* β-silicon nitride, P-H pair (P_Si–H_i), charge -2: r2SCAN (remark: such values missed their lab check; the frozen core may make Si's shifts 10 to 20% too large) initial-state Si 2p core-level binding energy shift relative to the pristine crystal for an atom 3.2 Å from the defect center -1.02 eV, initial-state Si 2p core-level binding energy shift relative to the pristine crystal for an atom 3.4 Å from the defect center -1.06 eV
* cubic yttrium oxide [Ia-3, cubic], Zr replacing Y (ZrY), in its lowest form at each charge: r2SCAN (remark: not checked against measurements) relaxation volume in charge state 0 -4.8 Å^3